Simulation summary

monoclinic ordered Hf0.75Ti0.25S0.5Se1.5 (space group #12), neutral vacancy on the Hf sublattice (V(Hf)) (next to 4 S and 2 Se), 36-site supercell, all Δμ = 0 relative to the elemental phases
functional: HSE06+D3(BJ)
remark: doubtful: it includes the strain energy of another functional's geometry
energy of formation: 9.7 eV

orthorhombic IrRh3 (space group #47), neutral vacancy on the Ir sublattice (V(Ir)), 32-atom host supercell, Ir-rich regime
functional: HSE06
remark: doubtful: it includes the strain energy of another functional's geometry
energy of formation: 2.0 eV

triclinic ordered Sn0.125Ge0.875Se0.125Te0.875 (space group #1), neutral Se on the Te site (Se(Te)) (site 6 of 7), 32-site supercell, all Δμ = 0 relative to the elemental phases
functional: PBEsol
energy of formation: -0.2 eV

tetragonal Pd12AgSn3 (space group #123), neutral vacancy on the Pd sublattice (V(Pd)) (site 5 of 5), 32-site supercell, all Δμ = 0 relative to the elemental phases
functional: PET-OMat-S (machine-learned potential)
energy of formation: 1.1 eV

trigonal Ti2TaB6 (space group #162), neutral Ta on the Ti site (Ta(Ti)), 54-site supercell, all Δμ = 0 relative to the elemental phases
functional: PET-OMat-S (machine-learned potential)
energy of formation: 1.1 eV

monoclinic Hf2Zr5C3N4 (space group #8), neutral vacancy on the Zr sublattice (V(Zr)) (site 2 of 5), 42-site supercell, all Δμ = 0 relative to the elemental phases
functional: PET-OMat-S (machine-learned potential)
energy of formation: 5.6 eV

monoclinic Sr2Sc2O5 (space group #12), neutral O interstitial (O(i)), 36-site supercell, all Δμ = 0 relative to the elemental phases
functional: rMS-RPBEl
remark: doubtful: it includes the strain energy of another functional's geometry
energy of formation: 0.0 eV

CsGaBr4 (space group Pnma), neutral Br vacancy (site 1 of 3), 24-atom cell, from the pure elements
functional: LDA
remark: doubtful: it includes the strain energy of another functional's geometry
energy of formation: 3.0 eV